bismuth phosphate (BiPO$_4$) (Cmcm), (100) surface, thickness t = 10.5 Å | DFT-LDA | surface energy: 0.56 J/m^2
PZT 50/50 (Pb$_2$ZrTiO$_6$) (Amm2), (010) surface, thickness t = 16.0 Å | DFT-LDA (remark: doubtful: it includes the strain energy of another functional's geometry) | surface energy: 1.10 J/m^2
layered alpha-lithium aluminate (11-20) surface, thickness t = 4.2 Å | CHGNet 0.3.0 (machine-learned potential) | surface energy: 1.62 J/m^2
BiSbTe (11-20) surface (P3m1), thickness t = 6.6 Å | PET-MAD-S 1.6 (machine-learned potential) | surface energy: 0.32 J/m^2
Cs$_2$KRbS$_6$ (010) surface (Cm), thickness t = 11.4 Å | DFT-LDA (remark: doubtful: it includes the strain energy of another functional's geometry) | surface energy: 0.31 J/m^2
hafnium nitride (HfN) (P6$_3$/mmc), (10-10) surface, thickness t = 5.4 Å | WC (remark: doubtful: it includes the strain energy of another functional's geometry) | surface energy: 2.26 J/m^2
SrCo2As2 (I4/mmm), (101) surface, 7.4 Å film | GGA-PBE | surface energy: 0.89 J/m^2
zinc silicon nitride (ZnSiN$_2$) (R3m), (11-20) surface, thickness t = 9.3 Å | PBE+D3(BJ) (remark: doubtful: it includes the strain energy of another functional's geometry) | surface energy: 1.38 J/m^2
W2MoSi6 (C2/m), (100) surface, 5.9 Å film | GGA-PBE | surface energy: 2.38 J/m^2
Fe2Co3Al (P4/mmm), (110) surface, 6.1 Å film | GGA-PBE | surface energy: 2.19 J/m^2
HfWO4 (Cmmm), (010) surface, 10.5 Å film | PET-OMAD-S (machine-learned potential) | surface energy: 1.12 J/m^2
bismuth oxide (Bi$_2$O$_3$) (R-3c), (0001) surface, thickness t = 4.6 Å | MACE-MPA-0 (machine-learned potential) | surface energy: 0.48 J/m^2
double perovskite strontium nickel molybdate (100) surface (I4/m), thickness t = 8.4 Å | GGA-PBE (remark: not the ground state) | surface energy: 0.89 J/m^2
gold(III) oxide (Au$_2$O$_3$) (Fdd2), (010) surface, thickness t = 6.4 Å | BLYP (remark: doubtful: it includes the strain energy of another functional's geometry) | surface energy: 1.01 J/m^2
In$_3$Al$_2$P$_2$As$_3$ (11-20) surface (R3m), thickness t = 6.2 Å | SevenNet-l3i5+D3(BJ) (machine-learned potential) | surface energy: 0.82 J/m^2
Cd3Zn2S3Se2 (R3m), (11-20) surface, 4.1 Å film | GGA-PBEsol | surface energy: 0.34 J/m^2
ScMnAu$_4$ (010) surface (C2/m), thickness t = 7.2 Å | GGA-PBE | surface energy: 1.34 J/m^2
Pb2STe (R-3m), (11-20) surface, 8.7 Å film | r²SCAN (remark: doubtful: it includes the strain energy of another functional's geometry) | surface energy: 0.26 J/m^2
TaNbN$_2$ (110) surface (Cmc2$_1$), thickness t = 4.1 Å | r2SCAN+SOC (remark: doubtful: it includes the strain energy of another functional's geometry) | surface energy: 2.93 J/m^2
NiAl (P213), (001) surface, 6.9 Å film | GGA-PBE | surface energy: 1.77 J/m^2
magnesium metasilicate (MgSiO$_3$) (C2/m), (100) surface, thickness t = 6.3 Å | PBE+D4 (remark: doubtful: it includes the strain energy of another functional's geometry) | surface energy: 0.33 J/m^2
AuCuSn$_2$ (010) surface (Imm2), thickness t = 16.0 Å | GGA-PBE | surface energy: 0.91 J/m^2
wurtzite InAs (P63mc), (11-20) surface, 6.4 Å film | GGA-PBE (remark: doubtful: it includes the strain energy of another functional's geometry) | surface energy: 0.41 J/m^2 [experiment: InAs (F-43m): surface energy 0.43 J/m² (single crystal, (110) face, indentation)]
epsilon-Ag3Sn (Pmmn), (100) surface, 4.9 Å film | PBE+D3(BJ) (remark: doubtful: it includes the strain energy of another functional's geometry) | surface energy: 1.05 J/m^2
anhydrite (calcium sulfate) (Cmcm), (001) surface, thickness t = 10.5 Å | r2SCAN+D3(BJ) (remark: doubtful: it includes the strain energy of another functional's geometry) | surface energy: 0.56 J/m^2
SrCdF4 (R-3m), (11-20) surface, 7.9 Å film | GGA-PBEsol | surface energy: 0.49 J/m^2
GaAl$_2$PAs$_2$ (11-20) surface (P3m1), thickness t = 7.9 Å | GGA-PBE | surface energy: 0.71 J/m^2
In$_3$Al$_2$P$_5$ (11-20) surface (R3m), thickness t = 4.1 Å | AM05 (remark: doubtful: it includes the strain energy of another functional's geometry) | surface energy: 0.57 J/m^2
half-Heusler NbRuSb (110) surface (F-43m), thickness t = 10.9 Å | revPBE (remark: doubtful: it includes the strain energy of another functional's geometry) | surface energy: 1.73 J/m^2
Na$_2$PtC$_2$ (11-20) surface (P-3m1), thickness t = 6.8 Å | PET-OMat-S (machine-learned potential) | surface energy: 0.41 J/m^2
CsCl-type RuZr (110) surface, thickness t = 13.7 Å | GGA-PBE (remark: doubtful: it includes the strain energy of another functional's geometry) | surface energy: 2.04 J/m^2
rock-salt hafnium carbide (110) surface, thickness t = 4.9 Å | PET-OMat-S (machine-learned potential) | surface energy: 3.52 J/m^2 [experiment: HfC (phase not stated): mean surface energy 1.825 J/m² (1773 K, multiphase equilibrium)]